Calculated properties

r2SCAN+rVV10 gives monoclinic Ba6Se3SCl2 in C2/m a NN Ba–S separation of 3.17 angstrom, a NN Ba–Se separation of 3.20 angstrom and a NN Ba–Cl separation of 3.26 angstrom.
r2SCAN+rVV10 predicts that triclinic C12H14CdN4O6 in P-1 has a NN O–H separation of 0.99 angstrom, a NN C–H separation of 1.08 angstrom, a NN C–O separation of 1.25 angstrom, a NN C–N separation of 1.32 angstrom and a NN Cd–O separation of 2.25 angstrom.